crystal & space group & method & remark & result \\
\hline
rhombohedral Al$_{8}$Ni$_{6}$Mg & R$\bar{3}$, No. 148 & DFT-r2SCAN & metallic, and in good metals electrons carry most of the heat & bulk over shear modulus 1.53; longitudinal sound speed 7.27 km/s; transverse sound speed 4.30 km/s; mean sound speed 4.76 km/s; Debye temperature 591 K; minimum lattice thermal conductivity 1.5 W/(m K) \\
Sc5MgIr6 & Immm & DFT-r2SCAN & - & volume 16.2 Å³/atom \\
tetragonal Zn$_{3}$Co$_{4}$Ti & I4/mmm, No. 139 & DFT-r2SCAN & - & states at the Fermi level per eV per atom of its element (Ti 3d) 0.37; states at the Fermi level per eV per atom of its element (Co 3d) 0.68; states at the Fermi level per eV per atom of its element (Zn 3d) 0.025 \\
orthorhombic WTl$_{3}$Br$_{8}$ & Cmc2$_{1}$, No. 36 & r²SCAN+U+rVV10 & - & volume 31.7 Å³/atom \\
monoclinic Ga$_{4}$Rh$_{2}$La$_{3}$ & C2/m, No. 12 & DFT-r2SCAN & - & electrons per atom (filled shells, La 5d) 2.1; band centre from the Fermi level (filled shells, La 5d) -2.24 eV; electrons per atom (filled shells, La 4f) 0.2; band centre from the Fermi level (filled shells, La 4f) -1.54 eV; electrons per atom (filled shells, Rh 4d) 8.3; band centre from the Fermi level (filled shells, Rh 4d) -2.59 eV \\
monoclinic C$_{9}$H$_{11}$Cl$_{3}$N$_{6}$Pt & P2$_{1}$/m, No. 11 & DFT-HSE06 & - & computed band gap 3.64 eV \\
orthorhombic PaAg$_{2}$Cs$_{2}$Te$_{4}$ & C222, No. 21 & r²SCAN+rVV10 & - & magnetic moment 0.00 μB/atom \\
Ti2Pt3Cu3 & R32 & DFT-r2SCAN & - & formation energy -0.60 eV/atom \\
hexagonal In$_{2}$AuMg$_{6}$ & P$\bar{6}$2m, No. 189 & DFT-r2SCAN & - & absorption of a small sphere in water (400 to 700 nm) 8.6 μm²/μm³; absorption of a small sphere in water (700 to 1350 nm) 2.5 μm²/μm³ \\
tetragonal ordered TiRhCuIn$_{0.5}$Al$_{0.5}$ & P$\bar{4}$m2, No. 115 & DFT-r2SCAN & - & interband ε2 (3 eV) 17; interband ε2 (5 eV) 8.9 \\
monoclinic Sn$_{4}$Fe$_{2}$La$_{3}$ & C2/m, No. 12 & DFT-r2SCAN & - & bulk modulus 64 GPa \\
PbNiPdO4 & Imma & r²SCAN+U & - & formation energy -0.98 eV/atom \\
SrCaNi2 & Amm2 & DFT-r2SCAN & - & absorption of a small sphere in water (400 to 700 nm) 18 μm²/μm³; absorption of a small sphere in water (700 to 1350 nm) 7.4 μm²/μm³ \\
Cs3Rb3NiF8 & R-3m & r²SCAN+U & - & nearest neighbours (Ni–F) 2.07 Å; nearest neighbours (Rb–F) 2.74 Å; nearest neighbours (Cs–F) 2.90 Å \\
monoclinic ZnNa$_{2}$AsH & P2$_{1}$/m, No. 11 & DFT-r2SCAN & - & energy above hull 0.0 meV/atom; cohesive energy 2.21 eV/atom; density 3.44 g/cm³ \\
triclinic NbKH$_{2}$Cl$_{8}$ & P$\bar{1}$, No. 2 & r²SCAN+SOC & - & valence spin splitting 0.00 meV; valence spin splitting coefficient α 0.00 eV Å; conduction spin splitting 0.00 meV; conduction spin splitting coefficient α 0.00 eV Å \\